With r²SCAN-D4//PBE0-D3(BJ), we obtain for the gas-phase reaction Sb(OiPr)3 + H2O → Sb(OH)(OiPr)2 + iPrOH (remark: not checked against measurements) a heat of reaction at 298 K (ΔH, negative if exothermic) of 0.0 kJ mol⁻¹.
Calculations on the Mo(PF3)4* fragmentation step giving Mo(PF3)3* + PF3* on an Mo(110) slab with RPBE//rev-vdW-DF2 (remark: an earlier saddle may be higher) yield an activation energy (E_a) relative to the adsorbed reactant state of 0.26 eV.
Calculations on the band of the C-C stretch of CH bonded to two C (mixed with the bend of CH bonded to two C; the highest in wavenumber of 4 such; 2 modes per cell) at the reacting site after the step O-H* + SiPh(OMe)3 → O-SiPh(OMe)2* + MeOH on SiO2(101) (α-cristobalite, 4.9 single silanols/nm²) (1.6 nm² cell) with DFT-PBEsol (remark: not checked against measurements; the product may have lower forms) yield an IR intensity per cell with the field normal to the surface of 3.2 km/mol.
With r²SCAN-D4//ωB97X-D3(BJ), we obtain for electron-impact cracking of (CF3)2C=CH2 gas to CF3C(CF2)CH2⁺ + F + 2e⁻ (parent molecule: hexafluoroisobutene) a thermochemical threshold at 0 K of 12.86 eV.
With r²SCAN+rVV10//rev-vdW-DF2, we obtain for 1,3-cyclohexadiene adsorbed on Co(0001) (chd: 1,3-cyclohexadiene) (remark: the same calculation in rev-vdW-DF2 missed its lab check on binding energies) a harmonic free energy of adsorption at 10 Pa and 200 °C of -0.59 eV, a harmonic free energy of adsorption at 10 Pa and 300 °C of -0.32 eV and a harmonic free energy of adsorption at 10 Pa and 400 °C of -0.04 eV.
Calculations on the aqueous-phase reaction between HF and Ge(GeH3)3(SiH2OH) forming SiH2F(OH) and GeH(GeH3)3 (undissociated molecules at 1 mol/L in pure water, no explicit solvent) with LC-ωPBE-D3(BJ)/SMD//B3LYP-D4 (remark: checked against only a few measurements; the continuum hydrates HF too weakly) yield a free energy of reaction ΔG_r (T = 25 °C) of -109.8 kJ mol⁻¹.
With RPBE//r²SCAN+rVV10, we obtain for the reaction Cl* + H* → HCl(g) (recombinative desorption) at two bonded surface atoms (Si-Cl and Si-H) on otherwise H-covered Si(110) (1.25 nm² cell) (remark: not checked against measurements) a ΔE_rxn (separated products) of 2.44 eV, an energy change of reaction up to the adsorbed products of 2.53 eV and a desorption energy of the gas-phase product of -0.09 eV.
With DFT (r2SCAN), we obtain for a Zn atom (bonded to 4 O; 3.54 Å from the defect) at an O vacancy (charge 0; the missing O was bonded to 1 In, 1 Ga and 1 Zn; nearest metals Ga at 1.4 Å, Zn at 1.6 Å, In at 2.4 Å, Ga at 3.1 Å and In at 3.4 Å) in amorphous In-Ga-Zn oxide (In:Ga:Zn = 1:3:2) (remark: such values missed their lab check; a learned potential made the glass) a ⁶⁷Zn quadrupolar coupling constant C_Q of 25.5 MHz and an asymmetry parameter η of the electric field gradient tensor of 0.44.
With rev-vdW-DF2, we obtain for the reaction Rh(MeCp)(chd)* + O* → Rh(cyclo[CH2CHCHCHCHCH])(MeCp)* + OH* on Rh(111) (chd: 1,3-cyclohexadiene) (remark: this method missed its lab check) an E_a relative to separately adsorbed reactants of 1.22 eV.
With DFT (r2SCAN), we obtain for an O atom (bonded to 3 In; 3.29 Å from the defect) at an O vacancy (charge 0; the missing O was bonded to 1 In and 3 Ga; nearest metals Ga at 1.8 Å, Ga at 2.3 Å, Ga at 2.3 Å, In at 2.4 Å and Ga at 3.6 Å) in amorphous InGaZnO4 (remark: not checked against measurements; a learned potential made the glass; it may ionize in a larger cell; with the core hole its sign may differ) an O 1s binding energy shift in the initial-state approximation, relative to the O mean in the pristine film of -0.56 eV and a ΔE_B(O 1s, initial state) with respect to the same site in the defect-free cell of 0.00 eV.
Calculations on a Pt_{C} center in β-SiC (neutral) with r²SCAN + T-matrix and Boltzmann transport (remark: this method missed its lab check; rough, as it's largely extrapolated to long waves) yield a lattice thermal conductivity κ_L (300 K, 1e21 defects/cm³) of 38.8 W m-1 K-1.
With CCSD(T)//ωB97X-D3(BJ), we obtain for the gas-phase dissociation tBuCHO → CH3C(CH2)(CH3)CHO + H (parent molecule: 2,2-dimethylpropanal) (remark: not checked against measurements) a 0 K bond dissociation energy of 4.31 eV.